First-principles data

With TM, we obtain for substitutional Br on the Se site (BrSe) in rocksalt tin selenide (space group Fm-3m, cubic) (site fraction 1/16) (remark: doubtful: it includes the strain energy of another functional's geometry) a substitution energy of 0.4 eV.

With TM, we obtain for a (10-10) slab of scandium titanium boride (Sc<sub>2</sub>TiB<sub>6</sub>) (space group P6/mmm, hexagonal) (thickness t = 13.9 Å) a work function of 3.6 eV.